Simulation summary

At the PET-OMat-S (machine-learned potential) level, tetragonal Cr-Zn compound Cr₂Zn (I4/mmm, no. 139) (on the lattice of Cr2Al) (remark: without LO-TO splitting) shows a highest zone-center phonon frequency of 245 cm-1.
According to DFT (r2SCAN), tetragonal Y-Cu-Pb compound YCuPb₅ (P4/mmm, no. 123) (remark: without LO-TO splitting) has a highest zone-center phonon frequency of 116 cm-1.
At the PET-OMat-S (machine-learned potential) level, orthorhombic Mg-Ir compound MgIr₃ (Imm2, no. 44) (-2.25% biaxial strain in the (001) plane, other dimensions held) (remark: without LO-TO splitting) shows a highest zone-center phonon frequency of 368 cm-1.
At the DFT (PBEsol) level, cubic Ca₄Po₃S (Pm3̄m, no. 221) (remark: without LO-TO splitting) shows a highest zone-center phonon frequency of 192 cm-1.
According to PET-OMat-S (machine-learned potential), orthorhombic scandium digermanide (Cmcm, no. 63) (+2% biaxial strain in the (001) plane, other dimensions held) (remark: without LO-TO splitting) has a highest zone-center phonon frequency of 245 cm-1.
According to DFT (r2SCAN), monoclinic bismuth tetratitanate (C2/m, no. 12) (remark: without LO-TO splitting) has a highest zone-center phonon frequency of 898 cm-1.
According to DFT (PBEsol), TaWTiC3 (R3) (remark: without LO-TO splitting) has a highest zone-center phonon frequency of 573 cm-1.
At the hybrid DFT (HSE06) level, rhombohedral manganese hafnium oxide MnHfO₃ (R3̄, no. 148) (remark: without LO-TO splitting) shows a highest zone-center phonon frequency of 660 cm-1.
At the MACE-MPA-0 (machine-learned potential) level, Ta5Mo (P4/mmm) (remark: without LO-TO splitting) shows a highest zone-center phonon frequency of 192 cm-1.
According to DFT (r2SCAN), trigonal zirconium palladium oxide ZrPd₂O₆ (P3̄1m, no. 162) (+1% uniaxial strain along [1-100]) (remark: without LO-TO splitting) has a highest zone-center phonon frequency of 725 cm-1.
At the HSE12s level, W3In (Pm-3n) (remark: without LO-TO splitting) shows a highest zone-center phonon frequency of 227 cm-1.
At the DFT (PBEsol) level, rhombohedral sodium zirconium bismuth telluride NaZr₂BiTe₂ (R3̄m, no. 166) (at 3 GPa) (remark: without LO-TO splitting) shows a highest zone-center phonon frequency of 208 cm-1.
According to DFT (PBEsol), trigonal zirconium tungsten molybdenum carbide ZrW₂Mo₂C₅ (P3m1, no. 156) (remark: without LO-TO splitting) has a highest zone-center phonon frequency of 723 cm-1.
According to DFT (r2SCAN), monoclinic barium silver gold oxide Ba₂AgAuO₄ (C2/m, no. 12) (+2.25% shear strain between [100] and [001]) (remark: without LO-TO splitting) has a highest zone-center phonon frequency of 550 cm-1.
According to DFT (r2SCAN), AgCo2Al3 (P4/mmm) (remark: without LO-TO splitting) has a highest zone-center phonon frequency of 384 cm-1.
According to DFT (PBEsol), LaIn2HgSi (I4mm) (remark: without LO-TO splitting) has a highest zone-center phonon frequency of 275 cm-1.